Ba3ZnSi3 (space group Imm2) / r²SCAN / plasma frequency 1.64 eV / rms Fermi velocity 3.96 ×10⁵ m/s / resistivity times mean free path 84.6 ×10⁻¹⁶ Ω m² / lowest plasma frequency 0.33 eV / highest plasma frequency 2.45 eV / resistivity times mean free path along best axis 40.7 ×10⁻¹⁶ Ω m²